Computed values

Sc3Zr [I4/mmm] was studied in DFT (PBEsol), where its electronic DOS in a window of about ±0.4 eV centered on the Fermi energy equals 1.457 states/eV per atom. distrontium cuprate [Immm] was studied in DFT (PBEsol), where its electronic DOS in a window of about ±0.4 eV centered on the Fermi energy equals 0.121 states/eV per atom. Within r2SCAN meta-GGA, Li2CaMg3Au6 [Cmmm] is found to have an electronic DOS in a window of about ±0.4 eV centered on the Fermi energy of 0.304 states/eV per atom, a highest Gamma-point phonon wavenumber of the calculated cell of 295.6 cm-1 and an energy of mixing ΔE_mix (reference states: CaMgAu2 and LiMgAu2, both in space group P4/mmm) of 34.66 meV atom⁻¹. Within SCAN+rVV10, Hf2ZrTi3N6 [C2/m] is found to have an electronic DOS in a window of about ±0.4 eV centered on the Fermi energy of 0.378 states/eV per atom and an energy of mixing ΔE_mix (reference states: HfTiN2 and ZrTiN2, both in space group R-3m) of 0.674 meV atom⁻¹. Within r2SCAN meta-GGA, Mo3GaC2 [P63/mmc] (on the lattice of V3GaC2) is found to have an electronic DOS in a window of about ±0.4 eV centered on the Fermi energy of 0.610 states/eV per atom. Nb4Rh4Sn3Sb [P-43m] (biaxially strained by +1% in the (111) plane, cell otherwise fixed) was studied in TM, where its electronic DOS in a window of about ±0.4 eV centered on the Fermi energy equals 0.906 states/eV per atom. Within optPBE-vdW, YCoGe [P4/nmm] is found to have an electronic DOS in a window of about ±0.4 eV centered on the Fermi energy of 0.951 states/eV per atom. Within r2SCAN meta-GGA, VMo2AlC2 [P63/mmc] is found to have an electronic DOS in a window of about ±0.4 eV centered on the Fermi energy of 0.607 states/eV per atom. BaCuSn3 [I4mm] was studied in rev-vdW-DF2 (remark: doubtful), where its electronic DOS in a window of about ±0.4 eV centered on the Fermi energy equals 0.296 states/eV per atom. Within r2SCAN meta-GGA, Cr3WSb8 [P422] (-2.4% biaxial strain in the (110) plane) is found to have an electronic DOS in a window of about ±0.4 eV centered on the Fermi energy of 0.505 states/eV per atom, a spin polarization near the Fermi level of 23.60 %, a largest single-site spin moment (m_max) of 3.751 μB, a total energy per atom referenced to zero strain of 12.01 meV atom⁻¹ and an average of the two in-plane principal stresses (tension taken as positive) of -3.815 GPa. Within DFT (PBEsol), YNi2GeSb [Fmm2] is found to have an electronic DOS in a window of about ±0.4 eV centered on the Fermi energy of 0.546 states/eV per atom and a highest Gamma-point phonon wavenumber of the calculated cell of 274.0 cm-1. Ta3NbV2C6 [P3m1] was studied in HSE06 hybrid DFT, where its electronic DOS in a window of about ±0.4 eV centered on the Fermi energy equals 0.305 states/eV per atom. LaCoSi3 [Fmm2] was studied in r2SCAN meta-GGA, where its electronic DOS in a window of about ±0.4 eV centered on the Fermi energy equals 0.342 states/eV per atom. SrRu2Si2 [I4/mmm] was studied in HISS, where its electronic DOS in a window of about ±0.4 eV centered on the Fermi energy equals 0.159 states/eV per atom. In the lab, V2O3 (R-3c) shows an ordered moment of 1.2 μB (for V). corundum-type V2O3 [R-3c] was studied in r2SCAN meta-GGA, where its electronic DOS in a window of about ±0.4 eV centered on the Fermi energy equals 0.479 states/eV per atom, its spin polarization near the Fermi level equals 99.15 % and its largest single-site spin moment (m_max) equals 1.659 μB. TiNi3 [Fmmm] was studied in r2SCAN meta-GGA, where its electronic DOS in a window of about ±0.4 eV centered on the Fermi energy equals 0.894 states/eV per atom and its highest Gamma-point phonon wavenumber of the calculated cell equals 280.1 cm-1.